Q: What does r2SCAN give for Ga₂Sc₃AlN₄P₂ (space group Cm, No. 8)?
A: The average Al nearest-neighbor distance is 1.843 Å and the average Sc nearest-neighbor distance is 2.097 Å.

Task: estimate the r2SCAN result for AlIn₄NAs₃Sb (space group Cm, No. 8).
Answer: average Al nearest-neighbor distance 2.191 Å and average In nearest-neighbor distance 2.408 Å

Q: What does r2SCAN give for In₄AlGa₃N₂As₆ (space group Cm, No. 8)?
A: The average Al nearest-neighbor distance is 1.900 Å and the average Ga nearest-neighbor distance is 1.999 Å.